α-cristobalite SiO2(101) with 4.9 single silanols per nm², band of the O-H stretch of hydrogen-bonded OH bonded to Si (one mode per cell) at the reacting site after the step O-H* + RuCp2 → O-Ru(C5H5)* + CpH, 1.6 nm² cell by GGA-PBEsol (remark: such values missed their lab check in r2SCAN+rVV10; the product may have lower forms) => harmonic vibrational frequency 3279 cm⁻¹
fully H-covered Si(111) surface (one terminal H per first-layer Si), band of the umbrella of CH3 bonded to N (mixed with the antisymmetric deformation of CH3 bonded to N; 3 modes per cell) at the reacting site after the step Si-H* + Hf(NEtMe)4 → Si-Hf(NEtMe)3* + HNEtMe, 1.2 nm² supercell by rev-vdW-DF2 (remark: the product may have lower forms) => intensity-weighted mean harmonic frequency 1402 cm⁻¹